rev-vdW-DF2 run on the reaction BH2F* → BH2* + F* on Rh(100) (remark: this method missed its lab check; the path may rise further; only an estimate, as no saddle converged; further bonds break past the saddle) finished: activation barrier from the adsorbed reactant = 0.01 eV, energy of the transition state relative to the gas-phase reactant = -0.09 eV
LAK on r2SCAN geometries run on amorphous In-Ga oxide (In:Ga = 1:2), Ga atom (bonded to 4 O; 3.64 Å from the defect) at an O vacancy (charge 0; the missing O was bonded to 1 In and 2 Ga; nearest metals Ga at 1.2 Å, In at 2.2 Å, Ga at 2.6 Å, Ga at 2.8 Å and Ga at 3.5 Å) (remark: such values missed their lab check; a learned potential made the glass) finished: quadrupole coupling C_Q of ⁷¹Ga = -20.7 MHz
r2SCAN meta-GGA run on Mo [Im3̄m, no. 229], periodically ordered alloy containing 1 Pd_Mo per 16 Mo lattice sites, Mo₁₅Pd (Pm-3m), neutral cell finished: mean lattice constant a (of the host's cell) = 3.150 Å
HSE06 ΔSCF run on 4H-SiC slab with SiO₂-covered polar surfaces, added Si atom (bonded to 4 Si at 2.18 to 2.21 Å; 0.4 Å into the 4H-SiC from the interface at the C face (000-1) of 4H-SiC) at Si on C's site (charge 0; 0.4 Å into the 4H-SiC from the interface at the C face (000-1) of 4H-SiC) in a stack (remark: atoms' shifts narrowly missed their lab check; one small model of the interface; the frozen core made Si's shifts 12% too large in test molecules) finished: core-level Si 2p binding-energy shift (relative to the mean line inside the 4H-SiC without the defect) = -2.56 eV
r2SCAN meta-GGA run on amorphous mixed oxide of indium, gallium and zinc in the atomic proportions 3:2:1, O atom (bonded to 2 In and 1 Ga; 2.68 Å from the defect) at interstitial H (charge -1; as H on metal; nearest metals Zn at 1.8 Å, In at 1.9 Å, Ga at 2.6 Å, Ga at 3.0 Å and In at 3.0 Å) (remark: not checked against measurements; a learned potential made the glass; usually not the lowest form at this charge; without the cell's charged background, about 0.2 eV higher per unit of positive charge; with the core hole its sign may differ) finished: initial-state O 1s binding-energy shift (relative to its element's mean in the defect-free film) = -0.35 eV, initial-state O 1s binding-energy shift (relative to the same atom without the defect) = 0.05 eV
r2SCAN with semicore states run on amorphous In-Ga oxide (In:Ga = 3:1), In atom (bonded to 6 O at 2.09 to 2.32 Å), defect-free, quenched sample 7 (remark: such values missed their lab check, which had only other elements; a learned potential made the glass) finished: quadrupole coupling C_Q of ¹¹⁵In = -188 MHz
r2SCAN on r2SCAN+rVV10 geometries run on hydroxyl-terminated beta-Ga₂O₃ (010) surface carrying 5.8 OH/nm² at terminal sites and 5.8 OH/nm² at bridging sites, surface O atom (bonded to 2 Ga, and to Sn of the adsorbate; 1.7 Å below the adsorbate-free surface's top heavy atom; one of 2 alike) beside the adsorbed product of the step O-H* + O-Sn(NMe2)3* → (O)2Sn(NMe2)2* + HNMe2 (earlier: Sn(NMe2)4 binds at O-H and loses NMe2 as HNMe2), surface coverage 0.73 nm⁻² (remark: the product may have lower forms) finished: Bader charge of O (ground state) = -1.28 e, Bader charge of O (with the core hole, counting its charge) = -0.79 e
PBEsol on r2SCAN+rVV10 geometries run on a shorted capacitor of polar (Pca21) ZrO2 (111) between Ru(0001) electrodes, 6 cation planes thick, hcp Ru strained to fit the film, abrupt single-domain model, polarization counted from cubic fluorite, with 1 O removed for each outermost cation at its top interface, polarized away from the top interface (remark: the same calculation in HSE06 missed its lab check) finished: electron barrier (interface that the polarization points away from) = 1.19 eV, electron barrier (interface that the polarization points toward) = 1.53 eV, hole barrier (interface that the polarization points away from) = 2.61 eV, hole barrier (interface that the polarization points toward) = 2.26 eV
harmonic transition-state theory on r2SCAN+rVV10//rev-vdW-DF2 run on dissociation of adsorbed Si₃H₈ into adsorbed SiH₃SiH₂SiH₂ and adsorbed H on the Si-terminated (011) surface of IrSi (b < a < c setting) precovered with 5.1 F per nm², 1.57 nm² of surface per periodic cell (remark: the same calculation in rev-vdW-DF2 missed its lab check on clean surfaces' barriers; any barrier to entering the layer is left out) finished: log10 of the reaction probability per collision from the gas (300 °C, if the layer doesn't block it) = 0.0
r2SCAN meta-GGA run on WSi₂ [I4/mmm, no. 139], migration of the F interstitial, F surrounded by 2 Si and 2 W at the rate-determining saddle point for three-dimensional diffusion finished: vibrational energy ħω of F in the fixed host (lower of two modes across the path) = 56 meV, vibrational energy ħω of F in the fixed host (higher of two modes across the path) = 64 meV
DD-PBE0 on HSE06 geometries run on zinc-blende GaAs, (Hᵢ + Mg(Ga)) complex, charge -1, spin 1/2, about Cs symmetry, nucleus: Ga with 4 As at 2.46 to 2.57 Å, 4.21 Å from the atom with the most spin (remark: this charge is never the stable one; not fully relaxed) finished: net spin on the atom (in its Voronoi cell) = 0.188 electrons
r2SCAN+rVV10//rev-vdW-DF2 run on 5 Ti(CH₃CH(CH₃)O)4(g) + 3 SiH₃N(CH₃)₂(g) → Ti₅Si₃(s) + 20 CH₃C(CH₃)O(g) + 3 CH₃NCH₂(g) + 16 H₂(g) (remark: this method missed its lab check, putting depositions too far uphill) finished: electronic reaction energy = 36.97 eV, reaction free energy with each gas at 1 bar (200 °C) = 10.58 eV, reaction free energy with each gas at 1 bar (300 °C) = 5.96 eV, reaction free energy with each gas at 1 bar (400 °C) = 1.33 eV
HSE06 hybrid DFT run on monoclinic HfO2 [P21/c], In on Hf's site next to Lu on Hf's site, net spin 1 μB at charge -1 and 0 μB at charge -2, in a metastable form at charge -2 (remark: one charge is never the lowest (negative U); the pair isn't bound at some charges) finished: transition level above valence band (-1/-2) = 0.98 eV, transition level below conduction band (-1/-2) = 4.74 eV
DD-RSH-CAM run on B3 AlSb, Er(Al) (remark: a further charge may be stable) finished: only stable charge = 0.00 e
r2SCAN+rVV10 run on fluorinated anatase TiO₂(101) at 10.3 F/nm², top Ti atom (originally bonded to 4 O and 2 F) carrying 1 I (the surface has 1 F fewer), simulation cell with a 1.16 nm² cross-section parallel to the surface finished: Bader charge of the Ti atom = 2.23 e, outward displacement of the Ti atom = 0.02 Å, length of the Ti atom's shortest bond to the surface = 1.93 Å, number of the Ti atom's remaining bonds to the surface = 5
PBE0-D3(BJ)//ωB97X-D3(BJ) run on gas-phase protolysis TiCpCl3 + CH3OH → Ti(CH3O)Cl3 + CpH (remark: the same calculation in ωB97M-V missed its lab check on activation energies; part of the path wasn't followed, so the barrier may be higher) finished: activation enthalpy at 298 K (from separated reactants, singlet path) = 91.2 kJ/mol
r2SCAN+rVV10 run on wurtzite Al₀.₈₆Sc₀.₁₄N(0001) capacitor with N-terminated MoN(0001) electrodes under short-circuit boundary conditions, 8 cation planes thick, ordered alloy with zigzag chains of the rarer cation, NiAs-type MoN strained to fit the film, abrupt single-domain model, at the interface that the polarization points away from (remark: not checked against measurements; an electrode reconstructed) finished: areal density of contacts from the film's N to the electrode's N = 8.2 per nm², shortest length of contacts from the film's N to the electrode's N = 1.40 Å, mean length of contacts from the film's N to the electrode's N = 1.41 Å, areal density of contacts from the film's Al to the electrode's N = 3.3 per nm², shortest length of contacts from the film's Al to the electrode's N = 1.98 Å, mean length of contacts from the film's Al to the electrode's N = 2.02 Å
LAK ΔSCF on r2SCAN geometries run on amorphous Ga-Zn-O with Ga:Zn = 1:1, Ga atom (with a share of the trapped electrons; neighbours O at 1.90, 1.91 and 2.09 Å; nearest metal Zn at 2.52 Å; 1.62 Å from the defect) at an O vacancy (charge 0; the missing O was bonded to 2 Ga and 1 Zn; nearest metals Zn at 1.5 Å, Ga at 1.6 Å, Ga at 2.5 Å, Zn at 3.0 Å and Ga at 3.3 Å) (remark: not checked against measurements; a learned potential made the glass) finished: core-level Ga 2p binding-energy shift (relative to its element's mean in the defect-free film) = -0.26 eV
spin-polarized r2SCAN+rVV10 on geometries relaxed without spin run on shorted metal-ferroelectric-metal structure of Pca2_1 Hf₀.₅Zr₀.₅O₂(001) with W(110) as top and bottom electrodes, 8 cation planes thick, ordered alloy, bcc W strained to the oxide's in-plane lattice, abrupt single-domain model, P relative to fluorite (cubic), top W electrode with its interface plane replaced by Ru, P away from the top interface (remark: the same calculation in HSE06 missed its lab check) finished: electron barrier (interface that the polarization points away from) = 1.94 eV, electron barrier (interface that the polarization points toward) = 2.04 eV, hole barrier (interface that the polarization points away from) = 2.66 eV, hole barrier (interface that the polarization points toward) = 2.56 eV
r2SCAN meta-GGA run on Si dangling bond (three Si back-bonds) near the interface of SiO₂ on Si₀.₇₅Ge₀.₂₅(001) coherently strained to Si, 0.8 Å into the Si0.75Ge0.25 from interface 2, total charge +1, reaction: Si-F → bare Si + F in a nearby bond (remark: one path at one site in one model; the products have a lower arrangement; not checked against measurements) finished: reverse barrier = 0.61 eV
LAK ΔSCF on r2SCAN geometries run on amorphous mixed oxide of indium, gallium and zinc in the atomic proportions 10:1:1, nearest metal to an H on metal at an O vacancy holding one H (charge +1) (remark: not checked against measurements; a learned potential made the glass) finished: scatter (1σ) of the core-level In 3d binding-energy shift (over 15 sites where that is In) = 0.17 eV
RPBE//r2SCAN+rVV10 run on α-cristobalite SiO₂(101) slab terminated by 4.9 single Si–OH groups per nm² of surface, etch step (*O)SiF3 + ClF3(g) → *OClF2 + SiF4(g) (ClF3 breaking the last Si-O back bond; once the site has reacted with 2 HF), computational cell spanning 1.63 nm² in the surface plane (remark: not checked against measurements; a better way to the gas may need less) finished: desorption energy of the gaseous product = -0.33 eV
PBEsol ΔSCF on r2SCAN geometries run on α-Al₂O₃ [R3̄c, no. 167], (Ca(Al) + C(Al)) complex, charge -2, atom: Ca with 6 O at 2.07 to 2.36 Å and 1 C at 2.79 Å, part of the defect (remark: such values missed their lab check, which had only other elements) finished: core-level Ca 2p binding-energy shift (relative to Ca on Al's site at charge -1) = 0.18 eV
HISS run on c-Si, (Naᵢ + Au(Si)) complex, spin magnetic moments of 1 and 0 μB in charge states +1 and 0, respectively (remark: the spin is unsure; from an extrapolated curve; such barriers missed their lab check, and real ones can be far lower) finished: classical capture barrier from the configuration-coordinate curves (electron capture at charge +1) = 1.11 eV, classical capture barrier from the configuration-coordinate curves (hole capture at charge 0) = 0.13 eV